Calculated properties

1. non-crystalline Ga-Zn oxide of metal composition Ga:Zn = 1:5, O atom (bonded to 1 Ga and 3 Zn; 2.58 Å from the defect) at an O vacancy holding two H (charge +2; as one H on metal and a hydroxyl; the missing O was bonded to 1 Ga and 3 Zn; nearest metals Ga at 1.8 Å, Zn at 1.9 Å, Zn at 2.5 Å, Ga at 3.2 Å and Zn at 3.2 Å): LAK on r2SCAN geometries (remark: such values missed their lab check; a learned potential made the glass) C_Q (e²qQ/h) of ¹⁷O 3.04 MHz
2. monoclinic hafnium oxide, Nb(Hf)–In(Hf) center, most stable geometry for each charge state: DD-r2SCAN (remark: not checked against measurements) defect relaxation volume for q = 0 -0.6 Å^3, strain derivative of the formation energy in charge state 0 under tensile biaxial strain in the (001) plane 45 meV/%, strain coefficient of the formation energy for uniaxial stress along [100], tension positive, charge state q = 0 11 meV/%
3. decomposition of N(CH₃)₂* to CH₃N* + CH₃* on D0₂₃-structured (I4/mmm) ZrAl₃(110) with Al termination: rev-vdW-DF2 (remark: not checked against measurements) reaction energy for separately adsorbed reactants and products -0.10 eV
4. non-crystalline Ga-Zn oxide of metal composition Ga:Zn = 5:1, O atom (bonded to 2 Ga and 2 Zn; 3.52 Å from the defect) at interstitial H (charge -1; as a hydroxyl; nearest metals Ga at 2.4 Å, Ga at 2.5 Å, Ga at 2.6 Å, Ga at 2.6 Å and Ga at 2.9 Å): DFT-r2SCAN (remark: not checked against measurements; a learned potential made the glass; metals trap two of the electrons; includes a lasting rearrangement of the glass; without the cell's charged background, about 0.2 eV higher per unit of positive charge; with the core hole its sign may differ) ΔEB(O 1s, initial state) with respect to the pristine-film O average -0.15 eV, O 1s binding energy shift in the initial-state approximation, relative to the same atom without the defect 0.30 eV
5. amorphous Al₂O₃ with a surface OH density of 7.2 nm⁻², band of the symmetric Al-O stretch of OH bonded to two Al (one mode per cell), cell covering 1.1 square nanometres: r2SCAN+rVV10 (remark: one small patch, and a learned potential made the glass) mean bond length ⟨r⟩ of the stretching bonds 1.838 angstrom, axial component of the bond's Cartesian interatomic force constant 9.5 eV/Å²
6. zircon-type hafnium silicate, migration of the Pd interstitial, path: the lowest for long-range travel along one line, charge +2: DFT-r2SCAN (remark: not checked against measurements) lowest eigenvalue of the saddle-point elastic dipole tensor relative to the orientation-averaged ground state (positive for lattice expansion) -3.2 eV, intermediate principal component of the activation elastic dipole, saddle point minus orientation-averaged ground state (positive if it expands the crystal) 1.3 eV, highest principal value of the activation elastic dipole tensor (saddle point minus orientation-averaged ground state, positive for expansion) 1.9 eV
7. gas-phase proton-transfer reaction SiH₂ClOH + H₂O → SiH₂(OH)₂ + HCl: PBE0-D3(BJ)//ωB97X-D3(BJ) heat of reaction ΔH at 298 K -1.0 kJ/mol
8. a Ge vacancy near the interface of Al2O3 on Ge(001), 3.3 Å into the Ge from interface 1, the upper (001) face of Ge against Al2O3, at a site bonded to 4 Ge, Fermi level at the VBM of Ge, against Ge: DFT-r2SCAN (remark: one site in one model; not converged with the cell's size; not checked against measurements) formation energy for a defect charge of -2 2.14 eV, formation energy for a defect charge of -3 2.67 eV, formation energy for a defect charge of -4 3.45 eV